Computed values

At the transition-state theory on CCSD(T)//PBE0-D3(BJ) level, the gas-phase reaction PH2(tBu) + H2O → PH2(OH) + isobutane (remark: not checked against measurements; the barrier from the reactants' complex may be much higher) shows a log10 of the pseudo-first-order rate coefficient (s⁻¹) at 200 °C under 100 Pa of the co-reactant of -31.3, a log10 of the pseudo-first-order rate coefficient (s⁻¹) at 300 °C under 100 Pa of the co-reactant of -25.4 and a log10 of the pseudo-first-order rate coefficient (s⁻¹) at 400 °C under 100 Pa of the co-reactant of -21.2.
At the r2SCAN meta-GGA level, an O vacancy near the interface of HfO2/SiO2 on the Si(110) substrate (in a-HfO2, 3.5 Å from interface 2, the first SiO2–HfO2 interface, 3-fold Hf-coordinated site) (remark: one site in one model; shallow levels aren't counted; the defect moves or rebonds away from this site; a lower structure may be missing) shows a charge state stable for all Fermi levels in the Si band gap of 2 e.
At the ωB97M-V/SMD//B3LYP-D4 level, the aqueous reaction Si(NH2)2(OH)-NH2 + F⁻ (Si–N cleavage, SiN_x cluster model) (associative pathway, 3 additional explicit waters, etchant concentration 1 mol/L) (remark: this method missed its lab check) shows a G_rel of the reactant complex (RC) at 25 °C, with the infinitely separated reactants set to zero of 17.4 kJ/mol, a ΔG_TS1 relative to the sum of the isolated reactants (Si–F bond making, T = 25 °C) of 59.7 kJ/mol, a free-energy difference at 25 °C (first intermediate, an adduct, minus separated reactants) of 42.5 kJ/mol, a relative free energy of the second transition structure (H transfer) at 25 °C, with the sum of the isolated reactants set to zero of 49.8 kJ/mol, a G(INT2, adduct) − G(separated reactants) at 25 °C of 35.3 kJ/mol and a Gibbs energy of the third activated complex (breaking of the Si-N bond and transfer of H) minus that of the separated reactants at 25 °C of 38.7 kJ/mol.
At the transition-state theory on optB88-vdW//r2SCAN+rVV10 level, MoO2Cl2 adsorbed on a full inhibitor layer of bis(dimethylamino)dimethylsilane (bound by SiMe2(NMe2)2 + H* → SiC4H12N* + C2H7N; 2.0 per nm²) on β-Si3N4(0001) with 6.0 OH and 6.0 NH per nm² (1.50 nm² cell, gas at 10 Pa) (remark: not checked against measurements; the slab has a lower form; with estimated vibrations) shows a log10 θ_eq of the intact molecule at 400 °C, neglecting reactions of -9.5.
According to DFT-LDA, the monoclinic P21/c phase of ZrO2 with 6.25% of its cations replaced by La, one adjacent cation plane after another along the c axis of the polar phase, and 1.56% of its O atoms removed for charge neutrality (variable-cell relaxation to zero stress, Zr30La2O63 supercell) (remark: not checked against measurements) has a smallest of the three pseudocubic lattice parameters of 5.126 angstrom, a pseudocubic lattice parameter b_pc, with a_pc ≤ b_pc ≤ c_pc of 5.210 angstrom and a longest pseudocubic lattice constant of 5.258 angstrom.
According to harmonic transition-state theory on r2SCAN+rVV10//rev-vdW-DF2, the reaction Ru(PhEt)(chd)* → Ru(cyclo[CH2CHCHCHCHCH])(PhEt)* + H* on Ru(0001) precovered with 5.0 H per nm² (1.59 nm² cell, PhEt: ethylbenzene, chd: 1,3-cyclohexadiene) (remark: the same calculation in rev-vdW-DF2 missed its lab check on clean surfaces' barriers; the search may have missed a lower arrangement of the layer; may be too fast, as any rise to the separated fragments isn't counted) has a log10(k_f/s⁻¹) at 200 °C of 0.2, a log10(k_f/s⁻¹) at 300 °C of 2.4 and a log10(k_f/s⁻¹) at 400 °C of 4.0.
At the r2SCAN on HSE06 geometries level, an oxygen-for-carbon substitution complexed with the silicon vacancy in 4H-SiC (4H polytype, charge 0, spin 1, on the hexagonal site of C and the quasi-cubic site of Si, about Cs symmetry, nucleus: C with 4 Si at 1.88 to 1.90 Å, 2.95 Å from the atom with the most spin, mean of 2 alike) shows a spin density integrated over the atom's Voronoi cell of 0.034 electrons.
According to ωB97M-V without VV10//ωB97X-D3(BJ), gaseous PF2 (name: phosphorus difluoride) has a μ of 1.04 D.
At the RPBE//r2SCAN+rVV10 level, the etch step *MoF3 + *F → MoF4(g) (the Mo is an adatom, and takes F from the terrace) on Mo(110) whose terrace holds 3.6 F atoms per nm² (simulation cell with a 1.12 nm² cross-section parallel to the surface) (remark: not checked against measurements; a structure isn't fully relaxed) shows a forward activation energy of 0.25 eV and a reverse reaction barrier with the products still adsorbed of 0.13 eV.
At the optB88-vdW//rev-vdW-DF2 level, loss of one H atom from adsorbed SiHF2 to the surface, forming SiF2* and H*, on Si-terminated NbSi2(10-12) (remark: not checked against measurements) shows a reaction energy at infinite separation of the adsorbed species of -0.20 eV.
According to r2SCAN ΔSCF on r2SCAN+rVV10 geometries, a C atom (in C6H16HfN2; bonded to 2 H, N and C; one of 2 alike) of the adsorbed product of the step O-H* + O-Hf(NEtMe)3* → (O)2Hf(NEtMe)2* + HNEtMe (earlier: Hf(NEtMe)4 binds at O-H and loses NEtMe as HNEtMe) on hydroxylated monoclinic HfO2 (001) facet with 7.6 μ-OH groups per nm² (adsorbed at a surface density of 0.95 × 10¹⁴ per cm²) (remark: not checked against measurements; the product may have lower forms) has a C 1s CLS relative to C bonded to 2 H, one N and one C in an isolated Hf(NEtMe)4 molecule of -0.09 eV, an initial-state part of the C 1s shift (relative to C bonded to 2 H, N and C in gaseous Hf(NEtMe)4) of 0.65 eV and a final-state (screening) part of the C 1s shift (relative to C bonded to 2 H, N and C in gaseous Hf(NEtMe)4) of -0.74 eV.
At the DD-PBE0 level, interstitial O in amorphous In-Ga oxide (In:Ga = 1:1) (at a site where it rests at charge 0 as a peroxide ion, with O bonded to Ga at 1.90 Å, In at 2.43 Å, and O bonded to In at 2.12 Å, In at 2.14 Å) (remark: a learned potential made the glass; not checked against measurements, and a related check on crystals missed; one site in one model) shows a (0/2-) thermodynamic transition level below the conduction band edge of 1.12 eV and a (0/2-) thermodynamic transition level above the valence band edge of 2.37 eV.